Computed values

## AlH* on Al/Sc-terminated Al3Sc(111)
rev-vdW-DF2 results
shortest bond from adsorbate Al to surface Al: 2.58 Å
Al-H bond length within the adsorbate: 1.59 Å